amorphous 4:2:3 indium-gallium-zinc oxide, Zn atom (neighbours O at 1.93, 1.97, 2.05 and 2.05 Å; nearest metal Ga at 3.16 Å; 2.48 Å from the defect) at interstitial H (charge +1; as a hydroxyl; nearest metals Zn at 2.4 Å, Zn at 2.5 Å, Zn at 2.6 Å, In at 2.8 Å and In at 3.6 Å) by LAK ΔSCF on r²SCAN geometries (remark: not checked against measurements; a learned potential made the glass; includes a lasting rearrangement of the glass; without the cell's charged background, about 0.2 eV higher per unit of positive charge) => ΔE$_B$(Zn 2p) with respect to the pristine-film Zn average 0.22 eV
product complex for the gas-phase silylation reaction RhCl(CO)$_2$ + Si$_2$H$_6$ → Rh(SiH$_3$)(CO)$_2$ + SiH$_3$Cl, singlet by PBE0-D3(BJ)//ωB97X-D3(BJ) (remark: not checked against measurements) => enthalpy at 298 K with respect to the infinitely separated reactants -139.2 kJ mol⁻¹
Ca$_2$Pd$_3$Ge (R$\bar{3}$m) by LAK (remark: not checked against measurements) => G/A (ballistic) across (0001) 0.372 ×10¹⁵ S/m², G/A (ballistic) across (10$\bar{1}$0) 0.250 ×10¹⁵ S/m², G/A (ballistic) across (11$\bar{2}$0) 0.252 ×10¹⁵ S/m², G/A (ballistic) across (10$\bar{1}$1) 0.265 ×10¹⁵ S/m², orientation-averaged ballistic conductance per unit area 0.300 ×10¹⁵ S/m²
the reaction Ru(C6H6)* → Ru(cyclo[CCHCHCHCHCH])* + H* on Ru(10-11) by optB88-vdW//rev-vdW-DF2 (remark: the same calculation in rev-vdW-DF2 missed its lab check) => activation energy from the adsorbed reactant 0.86 eV